DFT results

DFT (PBE) gives rutile TiO2(100) surface (space group P42/mnm) (4.6 Å thick layer) an average nearest-neighbor distance of 1.824 angstrom, a slab thickness d between the centres of the outermost atoms of 4.142 angstrom and a shortest interatomic contact of 1.813 angstrom.
DFT (PBEsol) gives ordered InP0.5As0.5(110) surface (space group I-42d) (4.2 Å thick layer) an average nearest-neighbor distance of 2.516 angstrom, a slab thickness d between the centres of the outermost atoms of 2.806 angstrom and a shortest interatomic contact of 2.483 angstrom.
r2SCAN meta-GGA predicts that TiW(100) surface (space group Cmmm) (9.4 Å thick layer) has an average nearest-neighbor distance of 2.668 angstrom, a slab thickness d between the centres of the outermost atoms of 7.818 angstrom and a shortest interatomic contact of 2.599 angstrom.
PBE+D3(BJ) gives a sheet of β-GaS (space group P63/mmc) (4 layers) an average nearest-neighbor distance of 2.355 angstrom, a vertical distance between the top and bottom atoms of 27.83 angstrom and an average layer spacing d_avg of 7.720 angstrom.
DFT (PBEsol) predicts that BaIn4(100) surface (space group I4/mmm) (7.4 Å thick layer) has an average nearest-neighbor distance of 3.114 angstrom, a slab thickness d between the centres of the outermost atoms of 5.386 angstrom and a shortest interatomic contact of 2.931 angstrom.
r2SCAN meta-GGA predicts that ordered In0.5Al0.25Ga0.25P(010) surface (space group Cm) (4.0 Å thick layer) has an average nearest-neighbor distance of 2.344 angstrom, a slab thickness d between the centres of the outermost atoms of 2.676 angstrom and a shortest interatomic contact of 2.282 angstrom.
PBE+D3(BJ) gives a two-dimensional structure of ordered In0.5Ga0.5O (space group R3m) (3-layer stack) an average nearest-neighbor distance of 2.044 angstrom, a vertical distance between the top and bottom atoms of 17.40 angstrom and an average layer spacing d_avg of 6.589 angstrom.
r2SCAN meta-GGA gives chalcopyrite CdGeP2(110) surface (8.1 Å thick layer) an average nearest-neighbor distance of 2.352 angstrom, a slab thickness d between the centres of the outermost atoms of 7.033 angstrom and a shortest interatomic contact of 2.211 angstrom.